Simulation summary

formula	space group	case	theory	remark	result	measured
InGaN2	P3m1	+2% uniaxial strain along [11-20]	PBE	-	avg. transverse strain ε_T -0.533 %	-
CsCl-type TlBr	Pm-3m, #221	-	MS2	without LO-TO splitting	highest-frequency Γ mode without LO–TO splitting 36 1/cm	zone-centre TO phonon 43 cm⁻¹ (infrared reflectivity oscillator fit)
ordered Fe₂In₀.₅Al₀.₅B₂	Cmmm, #65	-	LAK	not the ground state; doubtful: it includes the strain energy of another functional's geometry	formation enthalpy 0.05 eV atom⁻¹	-
TiNbRu2	Fm-3m	-	PBEsol	-	average volume per atom 14.8 A^3/atom	-